Computed values

With r²SCAN, we obtain for triclinic Sr3Cd3Si4O14 [P1, #1] an incompressibility of 73 GPa. Calculations on Cs4Zr5O12 [P-3m1] with r2SCAN+rVV10 yield an incompressibility of 98 GPa.